Simulation summary

Q: What does HSE06-D3(BJ)//r²SCAN+rVV10 give for the reaction GeH3SiH3(g) → GeH2SiH3* + H* (dissociative adsorption) at the two atoms of one dimer (bare Ge and bare Ge) on otherwise hydrogen-terminated Ge(001) 2x1 surface (2.56 nm² surface cell) (remark: r2SCAN+rVV10 missed its lab check on barriers)?
A: The Ea from the adsorbed state is 0.60 eV, the apparent activation energy (TS relative to the separated reactants) is -0.12 eV, the Ea,rev is 2.06 eV and the maximum uphill energy along the reaction pathway, from any state to any later one is 0.60 eV.

Task: estimate the RPBE//r²SCAN+rVV10 result for the reaction Si(SiH3)4(g) → Si(SiH3)3* + SiH3* (dissociative adsorption) at two bonded surface atoms (bare Si and bare Si) on otherwise H-terminated Si(110) (1.25 nm² supercell) (remark: r2SCAN+rVV10 missed its lab check on barriers).
Answer: activation energy Ea measured from the adsorbed state 0.83 eV, ΔE‡ relative to separated reactants 1.20 eV, Ea,rev 1.81 eV and maximum cumulative rise in energy from any state to a later one on the reaction profile, net of any dips 1.20 eV

Q: What does r²SCAN+rVV10 give for the reaction O-H* + TaF5 → O-TaF4* + HF (first ligand exchange) on hydroxylated Al2O3(0001) of the α phase, with 15.3 bridging OH groups per nm² (1.37 nm² supercell) (remark: this method missed its lab check on barriers)?
A: The activation energy Ea measured from the adsorbed state is 0.64 eV, the ΔE‡ relative to separated reactants is -1.39 eV, the transition-state energy relative to the adsorbed products is 0.93 eV and the largest energy rise from any state to any later state along the reaction coordinate, including product desorption is 0.76 eV.

Q: What does HSE06-D3(BJ)//r²SCAN+rVV10 give for the reaction OH* + NH3 → NH2* + H2O (surface group's replacement) on hydroxylated beta-Ga2O3 (010) surface with 5.8 terminal and 5.8 bridging OH groups per square nanometre (1.37 nm² surface cell) (remark: not checked against measurements; the barrier may be largely the molecule's release from another site)?
A: The Ea from the adsorbed state is 1.08 eV, the apparent activation energy (TS relative to the separated reactants) is -0.01 eV, the barrier for the back reaction of the adsorbed products is 0.30 eV and the overall barrier height, largest energy difference between any state and a later, higher one, counting desorption is 1.36 eV.

Q: What does rev-vdW-DF2//r²SCAN+rVV10 give for the etch step (*O)SiF3 + HCl(g) → *OH + SiClF3(g) (HCl breaking the last Si-O back bond; once the site has reacted with 2 HF) on amorphous SiO2 surface with 1.4 free OH/nm² (Si site with initial Si-F bond lengths of 1.56, 1.57 and 1.58 Å and Si-O of 1.59 Å, cleavage of the 1.59 Å bond, 1.45 nm² surface cell) (remark: r2SCAN+rVV10 missed its lab check on barriers; one patch of a glass that a learned potential made; one site of one small amorphous model; the surface is metastable, as it has a lower form)?
A: The Ea (from the adsorbed state) is 1.23 eV, the E(TS) − E(separated reactants) is 0.86 eV, the transition-state energy relative to the adsorbed products is 0.77 eV and the overall activation barrier including desorption (largest uphill energy difference from any state to a later one) is 1.23 eV.

Task: estimate the rev-vdW-DF2//r²SCAN+rVV10 result for the reaction SiH2CH3* → SiH2* + CH3* (decomposition of an adsorbed fragment; the group's CH3 moves to a surface Si atom that is two bonds from its site, and its Si atom bonds to a surface Ge atom that is two bonds from its site) at the two atoms of one dimer (Si-SiH2CH3 and Si-H) on otherwise clean 2×1 surface of fully strained Si0.5Ge0.5(001) on Si, in-plane strain −2.0% (2.36 nm² surface cell) (remark: r2SCAN+rVV10 missed its lab check on barriers; a lower path may exist; a state with two lone dangling bonds may have a lower, spin-polarized form; may be too high, as neighbouring dimers tilt alike at a saddle; one random arrangement of the alloy; the reference surface relaxed to a lower form).
Answer: activation energy Ea 1.22 eV and Ea,rev 0.96 eV

Q: What does RPBE//r²SCAN+rVV10 give for the reaction H2Se(g) → SeH* + H* (dissociative adsorption; SeH goes to the In atom and H to the As atom) at two bonded surface atoms (bare In and bare As) on clean (110) surface of InAs (1.57 nm² surface cell) (remark: r2SCAN+rVV10 missed its lab check on barriers)?
A: The Ea from the adsorbed state is 0.72 eV, the apparent activation energy (TS relative to the separated reactants) is 0.45 eV and the Ea,rev is 0.95 eV.

Q: What does r²SCAN+rVV10 give for the reaction Sn-O + H2O → Sn-OH + H-O of one molecule with one Sn-O bond in amorphous SnO2 (at one 2.22 Å bond picked as typical, with the attacked Sn bonded to 7 O, and the leaving O to 3 Sn at angles of 113° and 139° to the bond) (remark: barely checked against measurements; a learned potential made the glass; other bonds change too; probably about 0.2 eV too low, to judge by coupled cluster on molecules; the search is unsure in glasses with a metal; the attacked bond doesn't fully break)?
A: The E_act with respect to the molecule's most favorable state next to the bond is 1.36 eV.

Task: estimate the rev-vdW-DF2//r²SCAN+rVV10 result for the ligand transfer F* + SiCl4 → Cl* + SiFCl3, which hands Cl to a top Hf atom (originally bonded to 6 F; already with 1 Cl in place of as many F) on HfF4(100) (1.52 nm² surface cell) (remark: r2SCAN+rVV10 missed its lab check on barriers).
Answer: Ea from the adsorbed state 0.90 eV, energy of the transition state relative to the isolated reactants 0.52 eV, ETS − E_products(ads) 0.72 eV and maximum energy climb along the path through desorption, from any state to a later one 0.90 eV

Q: What does rev-vdW-DF2//r²SCAN+rVV10 give for the ligand transfer O* + BBr3 → O-BBr2* + Br*, which hands Br to a top Zr atom (originally bonded to 6 O) on clean (-111)-oriented slab of monoclinic ZrO2 (1.33 nm² surface cell) (remark: not checked against measurements; a higher saddle may lie on the way; the ligand ends on another atom; the saddle covers only a later part of the step)?
A: The Ea from the adsorbed state is 0.03 eV and the energy of the transition state relative to the isolated reactants is -2.73 eV.

Q: What does RPBE//r²SCAN+rVV10 give for the reaction SbH3(g) → SbH2* + H* (dissociative adsorption; SbH2 goes to the Al atom and H to the As atom) at two bonded surface atoms (bare Al and bare As) on pristine AlAs(110) (1.36 nm² supercell) (remark: r2SCAN+rVV10 missed its lab check on barriers)?
A: The activation energy Ea measured from the adsorbed state is 0.82 eV, the ΔE‡ relative to separated reactants is 0.64 eV and the Ea,rev is 0.45 eV.

Q: What does r²SCAN+rVV10 give for the reaction N-H* + AlHMe2 → N-AlMe2* + H2 (first ligand exchange) on β-Si3N4(0001) with 6.0 NH2 and 6.0 NH per nm² (1.50 nm² cell) (remark: this method missed its lab check on barriers)?
A: The activation energy Ea measured from the adsorbed state is 1.14 eV, the ΔE‡ relative to separated reactants is -0.52 eV and the transition-state energy relative to the adsorbed products is 0.70 eV.

Q: What does HSE06-D3(BJ)//r²SCAN+rVV10 give for the reaction H* + H* → H2(g) (recombinative desorption) at facing atoms of two dimer rows (Ge-H and Sn-H) on otherwise adsorbate-free Ge(001)-(2×1) (2.56 nm² surface cell) (remark: r2SCAN+rVV10 missed its lab check on barriers)?
A: The activation energy Ea is 1.59 eV and the barrier for the back reaction of the adsorbed products is 1.17 eV.

Task: estimate the rev-vdW-DF2//r²SCAN+rVV10 result for the reaction O-H* + ZnEt2 → O-ZnEt* + C2H6 (first ligand exchange) on TiN(111) terminated by a full O layer occupying the next N lattice sites, with one O in three bearing H (0.93 nm² surface cell) (remark: r2SCAN+rVV10 missed its lab check on barriers).
Answer: Ea from the adsorbed state 0.17 eV, apparent activation energy (TS relative to the separated reactants) -0.39 eV, barrier for the back reaction of the adsorbed products 1.48 eV and overall barrier height, largest energy difference between any state and a later, higher one, counting desorption 0.28 eV

Task: estimate the rev-vdW-DF2//r²SCAN+rVV10 result for the reaction O-H* + O-ZnMe* → (O)2Zn* + CH4 (later ligand exchange; following O-H* + ZnMe2 → O-ZnMe* + CH4; the grafted Zn is bonded to one O and one OH of the surface) on hydroxylated wurtzite ZnO(0001) facet with bridging OH groups at a density of 5.6 per square nanometre (1.08 nm² supercell) (remark: r2SCAN+rVV10 missed its lab check on barriers; may be largely strain; the polar slab has an unscreened field).
Answer: Ea 1.47 eV and transition-state energy relative to the adsorbed products 0.66 eV

Task: estimate the rev-vdW-DF2//r²SCAN+rVV10 result for the reaction Et* + H* → C2H6 (ligand's removal by adsorbed hydrogen; following C2H6 → Et* + H*) on clean aluminum (111) surface (1.10 nm² surface cell) (remark: not checked against measurements).
Answer: activation energy Ea 0.89 eV and barrier for the back reaction of the adsorbed products 1.71 eV

Q: What does HSE06-D3(BJ)//r²SCAN+rVV10 give for the reaction AlCH3(g) + NH2* → NH(AlH(CH3))* (insertion in a surface bond) at a surface Al atom on H/AlN(0001), with the reaction site excluded from the H coverage (H adatoms at 0.75 per surface atom, one of them on an adjacent Al, 1.00 nm² cell) (remark: not checked against measurements; a lower path may exist; the path was followed in a higher electronic state; the surface has already gained unpaired spins; the surface rearranged as it relaxed)?
A: The Ea from the adsorbed state is 0.79 eV.

Task: estimate the RPBE//r²SCAN+rVV10 result for the reaction AlCH3(g) + NH2* → NH(AlH(CH3))* (insertion in a surface bond) at a surface In atom on otherwise H-covered InN(0001) (H on three top atoms in four, a neighbouring In bears H, 1.30 nm² cell) (remark: not checked against measurements; its electronic state is in doubt; the path was followed in a higher electronic state; the surface has already gained unpaired spins; the surface rearranged as it relaxed).
Answer: Ea from the adsorbed state 1.42 eV

Task: estimate the PBE0-D3(BJ) on r²SCAN+rVV10 geometries result for the reaction Si-O + NH3 → Si-NH2 + H-O of one molecule with one Si-O bond in amorphous CaMgSi2O6 (at one 1.62 Å bond picked for a low transition state, with the attacked Si bonded to 4 O, and the leaving O to 1 Si, 2 Mg and 1 Ca at angles of 77°, 96° and 147° to the bond) (remark: barely checked against measurements; a learned potential made the glass; other bonds change too; probably about 0.2 eV too low, to judge by coupled cluster on molecules; the search is unsure in glasses with a metal; the highest of 3 saddles; includes the molecule's move from another atom, where it may react more easily; the attacked bond doesn't fully break).
Answer: E_act with respect to the molecule's most favorable state next to the bond 1.55 eV

Task: estimate the r²SCAN on r²SCAN+rVV10 geometries result for the reaction Si-H + HBr → Si-Br + H2 of one molecule with one Si-H bond in silicon (amorphous, hydrogenated, 10 at.% H, cell formula H12Si108) (averaged over 2 representative bonds) (remark: barely checked against measurements; a learned potential made the glass; probably about 0.2 eV too low, to judge by coupled cluster on molecules; the molecule may have easier ways to react).
Answer: E_act with respect to the molecule's most favorable state next to the bond 0.13 eV

Task: estimate the r²SCAN+rVV10 result for the etch step *LaBr2 + HBr(g) → *LaBr2-Br + H (on 1 O), where Br is shared with La (HBr splitting its H-Br bond; once the site has reacted with 2 HBr) on bare (0001) surface of hexagonal La2O3 (1.20 nm² surface cell) (remark: not checked against measurements; a barrierless path may exist; a lower path may exist; the saddle may be that of another motion).
Answer: Ea (from the adsorbed state) 0.03 eV, E(TS) − E(separated reactants) -0.33 eV and Ea,rev 1.94 eV

Q: What does rev-vdW-DF2 on r²SCAN+rVV10 geometries give for the reaction Si-O + NH3 → Si-NH2 + H-O of one molecule with one Si-O bond in amorphous HfSiO4 (at one 1.6 Å bond picked for a low transition state, with the attacked Si bonded to 4 O, and the leaving O to 2 Si at an angle of 130° to the bond) (remark: barely checked against measurements; a learned potential made the glass; other bonds change too; probably about 0.2 eV too low, to judge by coupled cluster on molecules; the search is unsure in glasses with a metal; includes the molecule's move from another atom, where it may react more easily; the attacked bond doesn't fully break)?
A: The E_act with respect to the molecule's most favorable state next to the bond is 1.46 eV.

Q: What does HSE06-D3(BJ)//r²SCAN+rVV10 give for the ligand transfer F* + Al(C2H5)3 → C2H5* + AlF(C2H5)2, which hands C2H5 to a top Sc atom (originally bonded to 5 F) on fivefold site of ScF3(100) (1.62 nm² surface cell) (remark: r2SCAN+rVV10 missed its lab check on barriers; no saddle was found; the product has a lower form)?
A: The Ea from the adsorbed state is 3.31 eV.

Task: estimate the HSE06-D3(BJ)//r²SCAN+rVV10 result for the reaction AsH3(g) + Cl* → AsH2* + HCl(g) (exchange with a surface group; the molecule's H atom bonds to the surface group's Cl atom, and the rest of the molecule stays on the surface) at a surface Ga atom on otherwise clean GaP(001)(2×4) terminated by heterodimers (one P neighbour carrying H, 2.36 nm² slab cell) (remark: not checked against measurements; the barrier may be largely the molecule's release from another site).
Answer: activation energy Ea measured from the adsorbed state 1.27 eV, ΔE‡ relative to separated reactants 0.26 eV, reverse barrier (from the adsorbed state) 1.36 eV and largest energy rise from any state to any later state along the reaction coordinate, including product desorption 1.57 eV